First-principles data

compound & case & functional & shortest adsorbate–surface O–Co distance [angstrom] & shortest adsorbate–surface C–Co distance [angstrom] & maximum change in C–O bond length upon adsorption [angstrom] & maximum change in C–H bond length upon adsorption [angstrom] & largest change in C-C bond length on adsorption [angstrom] \\
\hline
butanal adsorbed on bare Co(0001) & non-dissociative adsorption, θ = 1.19 nm⁻² & r2SCAN+rVV10 & 2.00 & 1.99 & 0.169 & -0.023 & 0.016 \\